Simulation summary

When one Mn adatom on monolayer WS2 stretched biaxially by 1.5% is calculated with r2SCAN+rVV10 (remark: functionals disagree on its spin), the distance to the nearest S atom (at the easiest hop's saddle) is 2.57 Å, the height above the clean surface's outermost atom (at the easiest hop's saddle) is 2.03 Å, the Bader charge (at the easiest hop's saddle) is 0.61 e and the magnitude of its Hirshfeld spin moment (at the easiest hop's saddle) is 5.30 μB.
We ran r2SCAN+rVV10 on the Mn adatom on single-layer 1T-ZrS2 (remark: may depend on the cell and k-mesh) and found that its distance to the nearest S atom (at its lowest site) is 2.27 Å, its height above the clean surface's outermost atom (at its lowest site) is 0.79 Å, its Bader charge (at its lowest site) is 1.03 e and its magnitude of its Hirshfeld spin moment (at its lowest site) is 4.00 μB.
When the P adatom on single-layer 1T-SnS2 is calculated with r2SCAN+rVV10 (remark: may depend on the cell and k-mesh), the distance to the nearest S atom (at its lowest site) is 2.12 Å, the height above the clean surface's outermost atom (at its lowest site) is 1.39 Å, the Bader charge (at its lowest site) is 0.60 e and the magnitude of its Hirshfeld spin moment (at its lowest site) is 0.03 μB.
We ran r2SCAN+rVV10 on an isolated Ru adatom on Pt(111) covered with 0.25 ML of S (remark: the program warned about an electronic state; the added element's arrangement is assumed) and found that its distance to the nearest S atom (at its lowest site) is 2.24 Å, its height above the clean surface's outermost atom (at its lowest site) is 0.34 Å, its Bader charge (at its lowest site) is 0.58 e and its magnitude of its Hirshfeld spin moment (at its lowest site) is 0.00 μB.